Calculated properties

Task: estimate the DFT-PBEsol result for ilmenite-type ZnGeO₃.
Answer: net magnetization 0.00 Bohr magnetons per atom

Task: estimate the r2SCAN+rVV10 result for TiBr (space group R3̄m, #166).
Answer: net magnetization 0.00 Bohr magnetons per atom

Q: What does r2SCAN+rVV10 give for PbCs₂O₂ (space group P2₁/c, #14)?
A: The net magnetization is 0.00 Bohr magnetons per atom.

Q: What does DFT-r2SCAN give for GdK₅O₄ (space group Pmmn, #59) (remark: the magnetic order is undecided)?
A: The net magnetization is 0.70 Bohr magnetons per atom.